GGA-PBE predicts that Ni₃Sn₂Bi₂ (C2/m, #12) has a computed band gap E_g of 0.00 eV. optB88-vdW gives LiMgIn₂ (F4̄3m, #216) a computed band gap E_g of 0.00 eV. HSEsol predicts that Zn₃SeTe₂ (P3m1, #156) has a computed band gap E_g of 1.45 eV. AM05 predicts that SnPb₄Si (P3m1, #156) has a computed band gap E_g of 0.00 eV. HSE06@PBE gives MgZrO₃ (R3c, #161) a computed band gap E_g of 6.80 eV. DFT-LDA gives TiSnSe₄ (P3m1, #156) (keeping the TiSnS₄ lattice) a computed band gap E_g of 0.00 eV. HSE predicts that LuScSi2O7 (C2) (+3% biaxial strain in the (001) plane) has a computed band gap E_g of 6.39 eV. GGA-PBEsol gives ScGaAl₂N₄ (Cm, #8) (pressurized to 5 GPa) a computed band gap E_g of 3.06 eV.